Calculated properties

According to GFN1-xTB (tight binding), fcc iridium (space group Fm$\bar{3}$m, #225) (under uniaxial strain of -2.25% in the [111] direction) has an E$_{strain}$ of 6.525 meV atom⁻¹ and a σ (uniaxial, tension positive) of -6.786 GPa.

At the HSE06 level, PbSiO$_{4}$ (space group P2/c, #13) shows a theoretical bandgap energy of 2.26 eV.

At the WC level, beta-Ti3Au (space group Pm-3n) (remark: doubtful: it includes the strain energy of another functional's geometry) shows a ΔH$_{f}$ of -0.40 eV per atom.

At the PBEsol level, Rb2NaRhF6 (space group Fm-3m) (remark: without LO-TO splitting) shows a top zone-centre optical mode of 541 1/cm.

According to revTPSS, AlGa$_{2}$N$_{2}$As (space group P3m1, #156) (remark: doubtful: it includes the strain energy of another functional's geometry) has a ΔH$_{f}$ of -0.39 eV per atom.

At the r2SCAN level, SnAuPdZr (space group F$\bar{4}$3m, #216) (lattice fixed to that of ZrPdCuSn) (remark: without LO-TO splitting) shows a top zone-centre optical mode of 175 1/cm.

According to r2SCAN, Mg$_{4}$Se$_{3}$Te (space group Cm, #8) (under uniaxial strain of +0.5% in the [010] direction) (remark: without LO-TO splitting) has a top zone-centre optical mode of 308 1/cm.

At the HSE06 level, NiInAs (space group P4/nmm) shows a density of electronic states g(E) within roughly 0.2 eV on either side of the Fermi level of 0.334 states/eV per atom.